rhombohedral AlCo₃Hf₂ (space group R-3m) / RPA@r2SCAN / E_form: -0.40 eV per atom